Q: What does RPBE give for an isolated Co atom adsorbed on Cu(111) covered by two pseudomorphic Zn overlayers (remark: the same calculation in r2SCAN+rVV10 missed its lab check on metal adatoms; the added element's arrangement is assumed)?
A: The adsorption energy relative to the free atom (negative = bound) is -2.004 eV.

Task: estimate the RPBE result for a single Zr adatom on the Pd(100) surface (remark: the same calculation in r2SCAN+rVV10 missed its lab check on metal adatoms; the program warned about an electronic state; the slab's magnetism may be an artefact).
Answer: adsorption energy relative to the free atom (negative = bound) -7.428 eV

Q: What does rev-vdW-DF2 give for a single Y adatom on uncoated GaN(10-10) (remark: the same calculation in r2SCAN+rVV10 missed its lab check on metal adatoms; the adatom is metastable, as it's lower once it enters or rearranges the surface)?
A: The adsorption energy relative to the free atom (negative = bound) is -4.995 eV.

Task: estimate the r²SCAN+rVV10 result for a single Cl adatom on Pt(100) (remark: not checked against measurements).
Answer: adsorption energy relative to the free atom (negative = bound) -3.478 eV

Q: What does r²SCAN+rVV10 give for a single Si adatom on 4H-SiC(0001), with one H on each top Si atom (remark: not checked against measurements; the adatom is metastable, as it's lower once it enters or rearranges the surface; it has partly or wholly broken a bond of the surface)?
A: The adsorption energy relative to the free atom (negative = bound) is -1.885 eV.

Task: estimate the RPBE result for a lone Ir atom adsorbed on Ni(111) with both in-plane lattice constants expanded by 1.5% (remark: the same calculation in r2SCAN+rVV10 missed its lab check on metal adatoms).
Answer: adsorption energy relative to the free atom (negative = bound) -4.577 eV

Task: estimate the r²SCAN+rVV10 result for a single Co adatom on Ru(0001) with a quarter monolayer of O (remark: this method missed its lab check on metal adatoms; functionals disagree on its spin; the slab's magnetism may be an artefact; the added element's arrangement is assumed).
Answer: adsorption energy relative to the free atom (negative = bound) -3.422 eV

Q: What does DFT-PBEsol give for a single Pd adatom on the Zr(0001) surface (remark: the same calculation in r2SCAN+rVV10 missed its lab check on metal adatoms)?
A: The adsorption energy relative to the free atom (negative = bound) is -5.388 eV.

Task: estimate the DFT-PBEsol result for atomic Ni on a single PtSe2 sheet (1T polytype, isolated adatom) (remark: the same calculation in r2SCAN+rVV10 missed its lab check on metal adatoms).
Answer: adsorption energy relative to the free atom (negative = bound) -3.568 eV

Task: estimate the r²SCAN+rVV10 result for a single Ti adatom on uncoated MgO(100) (remark: this method missed its lab check on metal adatoms).
Answer: adsorption energy relative to the free atom (negative = bound) -1.529 eV

Q: What does r²SCAN+rVV10 give for atomic Ga on a single HfS2 sheet (1T polytype, isolated adatom) (remark: this method missed its lab check on metal adatoms; may depend on the cell and k-mesh)?
A: The adsorption energy relative to the free atom (negative = bound) is -2.243 eV.

Task: estimate the rev-vdW-DF2 result for a single Si adatom on Si(100)-(2×1), with one H on each dimer atom (remark: not checked against measurements; the adatom is metastable, as it's lower once it enters or rearranges the surface; it has partly or wholly broken a bond of the surface).
Answer: adsorption energy relative to the free atom (negative = bound) -2.852 eV

Q: What does rev-vdW-DF2 give for a single Sn adatom on uncoated ZrN(100) (remark: the same calculation in r2SCAN+rVV10 missed its lab check on metal adatoms; the program warned about an electronic state)?
A: The adsorption energy relative to the free atom (negative = bound) is -3.557 eV.

Q: What does r²SCAN+rVV10 give for a single Fe adatom on Ir(111) (remark: this method missed its lab check on metal adatoms)?
A: The adsorption energy relative to the free atom (negative = bound) is -4.515 eV.

Q: What does r²SCAN+rVV10 give for a single S adatom on the Ag(100) surface (remark: not checked against measurements)?
A: The adsorption energy relative to the free atom (negative = bound) is -4.305 eV.

Task: estimate the r²SCAN+rVV10 result for a single Cl adatom on uncoated InAs(110) (remark: not checked against measurements).
Answer: adsorption energy relative to the free atom (negative = bound) -2.484 eV